Q: What does RPBE give for trigonal Pb₂SnNb₃O₉ [P3̄m1] (remark: doubtful: it includes the strain energy of another functional's geometry)?
A: The formation energy is -1.84 eV/atom.